compound  space group  functional  ΔEf [eV per atom]
Ti3MoAl2  P-3m1, trigonal  r2SCAN meta-GGA  -0.42
Ag3CoF6  P21/c, monoclinic  r²SCAN+U  -1.59